{"formula": "a-HfO2 with a surface OH coverage of 6.7 per nm²", "case": "dimethylbis(methylcyclopentadienyl)hafnium adsorbed on a full inhibitor layer of butanethiol (bound by BuSH + OH* → C4H9S* + H2O; 3.3 per nm²), 1.19 nm² slab cell, gas phase at 10 Pa", "xc": "transition-state theory on rev-vdW-DF2//r²SCAN+rVV10", "remark": "not checked against measurements; one patch of a glass that a learned potential made; with estimated vibrations", "common logarithm of the fraction of sites occupied by the intact molecule at equilibrium at 250 °C, disregarding reactions": -8.4}
{"formula": "bare Ru(0001) surface", "case": "bis(cyclopentadienyl)dihydridomolybdenum adsorbed, 1.01 nm² slab cell, gas phase at 10 Pa", "xc": "transition-state theory on rev-vdW-DF2//r²SCAN+rVV10", "remark": "this method missed its lab check on desorption; crowded by its periodic images; the adsorbed molecule has a nearly broken bond", "common logarithm of the fraction of sites occupied by the intact molecule at equilibrium at 250 °C, disregarding reactions": 0.0}
{"formula": "amorphous Si3N4 surface with 4.3 NH2 nm⁻² and 4.3 NH nm⁻²", "case": "Mo(CO)6 adsorbed on a full inhibitor layer of acetic acid (bound by AcOH + NH2* → C2H3O2* + NH3; 4.3 per nm²), less one molecule per cell,, 1.16 nm² slab cell, gas phase at 10 Pa", "xc": "transition-state theory on optB88-vdW//r²SCAN+rVV10", "remark": "not checked against measurements; one patch of a glass that a learned potential made; the slab has a lower form; with estimated vibrations", "common logarithm of the fraction of sites occupied by the intact molecule at equilibrium at 250 °C, disregarding reactions": -6.0}
{"formula": "bare Co(0001) surface", "case": "tetrakis(dimethylamido)zirconium adsorbed, 0.84 nm² slab cell, gas phase at 10 Pa", "xc": "transition-state theory on rev-vdW-DF2//r²SCAN+rVV10", "remark": "this method missed its lab check on desorption; crowded by its periodic images", "common logarithm of the fraction of sites occupied by the intact molecule at equilibrium at 250 °C, disregarding reactions": 0.0}
{"formula": "clean TiN (100) facet", "case": "(1-ethyl-1,4-cyclohexadiene)(ethylbenzene)ruthenium adsorbed on a full inhibitor layer of butanal (bound by butanal → C4H7O* + ½ H2; 5.6 per nm²), 1.78 nm² slab cell, gas phase at 10 Pa", "xc": "transition-state theory on r²SCAN+rVV10", "remark": "not checked against measurements; its electronic state is in doubt; with estimated vibrations", "common logarithm of the fraction of sites occupied by the intact molecule at equilibrium at 250 °C, disregarding reactions": -10.3}
{"formula": "SiOCH, modeled as methylated amorphous SiO2 with 2.8 Si-CH3 and 1.4 OH per nm²", "case": "Mo(C6H6)2 adsorbed, 1.45 nm² slab cell, gas phase at 10 Pa", "xc": "transition-state theory on r²SCAN+rVV10", "remark": "not checked against measurements; a structure isn't fully relaxed; one patch of a glass that a learned potential made; the slab may have a lower form", "common logarithm of the fraction of sites occupied by the intact molecule at equilibrium at 250 °C, disregarding reactions": -6.4}
{"formula": "amorphous Al2O3 with 7.2 OH per nm²", "case": "trimethylaluminium adsorbed on a full inhibitor layer of bis(dimethylamino)dimethylsilane (bound by SiMe2(NMe2)2 + H* → SiC4H12N* + C2H7N; 1.8 per nm²), 1.11 nm² cell, gas at 10 Pa", "xc": "transition-state theory on ωB97M-V//r²SCAN+rVV10", "remark": "not checked against measurements; one patch of a glass that a learned potential made; the slab has a lower form; with estimated vibrations", "common logarithm of the fraction of sites occupied by the intact molecule at equilibrium at 250 °C, disregarding reactions": -0.1}
{"formula": "bare Mo(110) surface", "case": "MoO2Cl2 adsorbed on a full inhibitor layer of butylphosphonic acid (bound by BuPO3H2 → PC4H10O3* + ½ H2; 5.9 per nm²), less one molecule per cell,, 1.54 nm² slab cell, gas phase at 10 Pa", "xc": "transition-state theory on optB88-vdW//r²SCAN+rVV10", "remark": "not checked against measurements; the adsorbed precursor has a lower state, perhaps behind a barrier; the adsorbed precursor is ionized, so this holds only at about one per cell; the reference layer relaxed to a lower form; with estimated vibrations", "common logarithm of the fraction of sites occupied by the intact molecule at equilibrium at 400 °C, disregarding reactions": -4.5}
{"formula": "bare TiSi2(001) in the C54 phase", "case": "tricarbonyl(trimethylenemethane)ruthenium adsorbed on a full inhibitor layer of aniline (bound by aniline → C6H6N* + H*; 4.5 per nm²), less one molecule per cell,, 1.57 nm² slab cell, gas phase at 10 Pa", "xc": "transition-state theory on r²SCAN+rVV10", "remark": "not checked against measurements; the slab has a lower form; with estimated vibrations", "common logarithm of the fraction of sites occupied by the intact molecule at equilibrium at 250 °C, disregarding reactions": -8.3}
{"formula": "bare W(110)", "case": "(cyclopentadienyl)tris(dimethylamido)hafnium adsorbed on a full inhibitor layer of aniline (bound by aniline → C6H6N* + ½ H2; 2.0 per nm²), less one molecule per cell,, 1.48 nm² cell, gas at 10 Pa", "xc": "transition-state theory on optB88-vdW//r²SCAN+rVV10", "remark": "not checked against measurements; with estimated vibrations", "common logarithm of the fraction of sites occupied by the intact molecule at equilibrium at 250 °C, disregarding reactions": -0.8}
{"formula": "AlN(0001), with NH2 on three in four of the top Al atoms and NH3 on the rest, carrying the product of N-H* + Mo(NtBu)2(NMe2)2 → N-Mo(NtBu)2(NMe2)* + HNMe2", "case": "H2 adsorbed, 1.00 nm² cell, gas at 10 Pa", "xc": "transition-state theory on optB88-vdW//r²SCAN+rVV10", "remark": "not checked against measurements; the polar slab has an unscreened field; the precursor's own reaction is doubtful", "common logarithm of the fraction of sites occupied by the intact molecule at equilibrium at 250 °C, disregarding reactions": -6.2}
{"formula": "a-TiO2 with a surface OH coverage of 4.1 per nm²", "case": "MoO2Cl2 adsorbed on a full inhibitor layer of (dimethylamino)trimethylsilane (bound by SiMe3(NMe2) + H* → SiC3H9* + C2H7N; 3.4 per nm²), less one molecule per cell,, 1.46 nm² slab cell, gas phase at 10 Pa", "xc": "transition-state theory on optB88-vdW//r²SCAN+rVV10", "remark": "not checked against measurements; one patch of a glass that a learned potential made; with estimated vibrations", "common logarithm of the fraction of sites occupied by the intact molecule at equilibrium at 400 °C, disregarding reactions": -8.3}
{"formula": "a-Ta2O5 with a surface OH coverage of 4.7 per nm²", "case": "ethanol adsorbed, 1.27 nm² slab cell, gas phase at 10 Pa", "xc": "transition-state theory on HSE06-D3(BJ)//r²SCAN+rVV10", "remark": "not checked against measurements; one patch of a glass that a learned potential made; the slab has a lower form", "common logarithm of the fraction of sites occupied by the intact molecule at equilibrium at 250 °C, disregarding reactions": -2.7}
{"formula": "disordered RuO2 adlayer on Ru(0001) with surface OH coverage of 3.8 per nm² (model of native RuOx on Ru)", "case": "HfCl4 adsorbed, 1.57 nm² slab cell, gas phase at 10 Pa", "xc": "transition-state theory on optB88-vdW//r²SCAN+rVV10", "remark": "not checked against measurements; includes a change of the surface's moments; its electronic state is in doubt; one patch of a glass that a learned potential made", "common logarithm of the fraction of sites occupied by the intact molecule at equilibrium at 250 °C, disregarding reactions": 0.0}
{"formula": "bare Cu(111) surface", "case": "methoxo(methyl)bis(methylcyclopentadienyl)hafnium adsorbed on a full inhibitor layer of aniline (bound by aniline → C6H6N* + ½ H2; 5.4 per nm²), 1.48 nm² slab cell, gas phase at 10 Pa", "xc": "transition-state theory on r²SCAN+rVV10", "remark": "not checked against measurements; with estimated vibrations", "common logarithm of the fraction of sites occupied by the intact molecule at equilibrium at 250 °C, disregarding reactions": -9.9}
{"formula": "Cu2O(100) with bridging OH at an areal density of 5.6/nm², standing in for copper's native oxide", "case": "H2 adsorbed on a full inhibitor layer of acetylacetone (enol) (bound by Hacac + OH* → C5H7O2* + H2O; 2.8 per nm²), 1.43 nm² slab cell, gas phase at 10 Pa", "xc": "transition-state theory on rev-vdW-DF2//r²SCAN+rVV10", "remark": "r2SCAN+rVV10 missed its lab check on layers' densities and losses", "common logarithm of the fraction of sites occupied by the intact molecule at equilibrium at 250 °C, disregarding reactions": -7.4}
{"formula": "native oxide of molybdenum, modeled as amorphous MoO3 with 4.1 OH per nm²", "case": "HfCl4 adsorbed on a full inhibitor layer of butylphosphonic acid (bound by BuPO3H2 + OH* → PC4H10O3* + H2O; 3.4 per nm²), less one molecule per cell,, 1.46 nm² slab cell, gas phase at 10 Pa", "xc": "transition-state theory on HSE06-D3(BJ)//r²SCAN+rVV10", "remark": "not checked against measurements; one patch of a glass that a learned potential made; the reference layer relaxed to a lower form; with estimated vibrations", "common logarithm of the fraction of sites occupied by the intact molecule at equilibrium at 250 °C, disregarding reactions": -1.8}